We ran GAM on Hf2S3Se [Pm] and found that its directional harmonic mean hole mass ⟨1/mh*⟩⁻¹ is 0.356 m0. We ran r2SCAN+D3(BJ) on ordered AlAs₀.₅Sb₀.₅ [Pmc2₁] and found that its directional harmonic mean hole mass ⟨1/mh*⟩⁻¹ is 0.284 m0. When K₂PdS₂ (potassium palladium sulfide) [Pbam] is calculated with EV93, the directional harmonic mean hole mass ⟨1/mh*⟩⁻¹ is 1.508 m0. We ran r²SCAN on Ag₂Cr₂SiS₆ [C2/m] (remark: not the ground state) and found that its directional harmonic mean hole mass ⟨1/mh*⟩⁻¹ is 1.206 m0 and its maximum site-projected spin moment is 2.853 μB. When SrLa₂SnO₆ (strontium lanthanum tin oxide) [R3] is calculated with HLE16 (remark: doubtful), the directional harmonic mean hole mass ⟨1/mh*⟩⁻¹ is 4.609 m0. We ran r²SCAN on RbSnTe₂S [P1̄] (remark: doubtful) and found that its directional harmonic mean hole mass ⟨1/mh*⟩⁻¹ is 0.495 m0. When Ga6AsP4Sb [P1] is calculated with r²SCAN, the directional harmonic mean hole mass ⟨1/mh*⟩⁻¹ is 0.197 m0 and the ΔH_mix relative to Ga₆P₅Sb (Cm) and Ga₆As₅Sb (Cm) is -0.349 meV atom⁻¹. When Zn₂Ga₂N₂SO [Pm] is calculated with HSEsol, the directional harmonic mean hole mass ⟨1/mh*⟩⁻¹ is 0.482 m0. We ran GGA-PBEsol on Mg₆SeSTe₄ [Cm] (remark: doubtful: it relaxed to a cell whose proportions differ from the given one's by over 8%) and found that its directional harmonic mean hole mass ⟨1/mh*⟩⁻¹ is 0.714 m0 and its ΔH_mix relative to Mg₃STe₂ (Imm2) and Mg₃SeTe₂ (Imm2) is 0.378 meV atom⁻¹. We ran HSE on Rb2SrCr2O8 [R-3m] (remark: doubtful) and found that its directional harmonic mean hole mass ⟨1/mh*⟩⁻¹ is 2.982 m0. When a free-standing 2D crystal of Hf₂ZrS₃Se₃ [P31m] (2-layer slab) is calculated with r²SCAN, the directional harmonic mean hole mass ⟨1/mh*⟩⁻¹ is 0.229 m0. We ran rMGGAC on a free-standing 2D crystal of In₂S₂Se [R3̄m] (layer count 1) (remark: doubtful: the run may have ended in a false, metastable or unconverged electronic or spin state) and found that its directional harmonic mean hole mass ⟨1/mh*⟩⁻¹ is 0.501 m0. When a sheet of Mo2STe3 [Pmn21] (1 layer) is calculated with mTASK (remark: doubtful), the directional harmonic mean hole mass ⟨1/mh*⟩⁻¹ is 1.062 m0. We ran HSE on Ba₂UMnS₅O [I4mm] (remark: doubtful) and found that its directional harmonic mean hole mass ⟨1/mh*⟩⁻¹ is 0.656 m0. When RbLiBr2 [Immm] is calculated with r²SCAN (remark: doubtful), the directional harmonic mean hole mass ⟨1/mh*⟩⁻¹ is 1.216 m0. We ran r²SCAN on ordered Cs₀.₅K₀.₅ZnAs [P3̄m1] and found that its directional harmonic mean hole mass ⟨1/mh*⟩⁻¹ is 0.135 m0. When Al₃B₃N₃SbP₂ [P31m] is calculated with r²SCAN, the directional harmonic mean hole mass ⟨1/mh*⟩⁻¹ is 0.392 m0 and the ΔH_mix relative to AlBNP (P3m1) and AlBNSb (P3m1) is -2.136 meV atom⁻¹. We ran GGA-PBEsol on InGaCrAlO₆ [R3] (remark: doubtful) and found that its directional harmonic mean hole mass ⟨1/mh*⟩⁻¹ is 3.965 m0. We ran r2SCAN+rVV10 on NaMg2AlS4 [I-42m] (remark: doubtful) and found that its directional harmonic mean hole mass ⟨1/mh*⟩⁻¹ is 1.798 m0. We ran r²SCAN on BaCa₂MgSn₂O₈ [P3̄] (remark: doubtful) and found that its directional harmonic mean hole mass ⟨1/mh*⟩⁻¹ is 2.064 m0. When a free-standing 2D crystal of CdI2-type HfS₂ (2-layer slab) is calculated with r2SCAN+D3(BJ), the directional harmonic mean hole mass ⟨1/mh*⟩⁻¹ is 0.273 m0. We ran mBEEF on YHOSe [P21/m] (remark: doubtful) and found that its directional harmonic mean hole mass ⟨1/mh*⟩⁻¹ is 0.889 m0. When Pb₂ScBiO₆ (lead scandium bismuth oxide) [R3̄] is calculated with MVS, the directional harmonic mean hole mass ⟨1/mh*⟩⁻¹ is 0.956 m0. When Cs₂SeO₃ [P3̄m1] is calculated with r²SCAN (remark: doubtful), the directional harmonic mean hole mass ⟨1/mh*⟩⁻¹ is 2.757 m0. When CdZn4SeS3Te [C2] is calculated with GGA-PBEsol, the directional harmonic mean hole mass ⟨1/mh*⟩⁻¹ is 0.476 m0 and the ΔH_mix relative to CdZn₄Se₄Te (Imm2) and CdZn₄S₄Te (Imm2) is 4.881 meV atom⁻¹. When Mg₂ZrO₄ (magnesium zirconium oxide) [C2/m] is calculated with r²SCAN, the directional harmonic mean hole mass ⟨1/mh*⟩⁻¹ is 0.995 m0. We ran r²SCAN on AlGeP [P3m1] and found that its directional harmonic mean hole mass ⟨1/mh*⟩⁻¹ is 0.181 m0. When Bi4Al3GaO12 [P2] is calculated with GGA-PBEsol, the directional harmonic mean hole mass ⟨1/mh*⟩⁻¹ is 1.222 m0 and the ΔH_mix relative to BiGaO₃ (Pcca) and BiAlO₃ (Pcca) is 1.601 meV atom⁻¹. We ran GGA-PBEsol on ordered BaSe₀.₅S₁.₅ [P1] and found that its directional harmonic mean hole mass ⟨1/mh*⟩⁻¹ is 1.213 m0, its VRH shear modulus G is 13.28 GPa, its isotropic Young's modulus in the Voigt–Reuss–Hill (VRH) scheme is 35.77 GPa, its highest Γ-point phonon frequency of the simulation cell is 457.8 1/cm, its ΔH_mix relative to BaS₂ (C2/c) and BaSe₂ (C2/c) is 10.75 meV atom⁻¹ and its isotropic Poisson ratio (VRH) is 0.347. We ran vdW-DF-C09 on ZnCdTaN3 [C2/m] (remark: doubtful) and found that its directional harmonic mean hole mass ⟨1/mh*⟩⁻¹ is 0.575 m0. We ran HISS on MgY₂GeO₆ [R3̄] (remark: doubtful) and found that its directional harmonic mean hole mass ⟨1/mh*⟩⁻¹ is 1.133 m0. When Na₂TiTeO₆ [R3̄] is calculated with N12, the directional harmonic mean hole mass ⟨1/mh*⟩⁻¹ is 2.377 m0.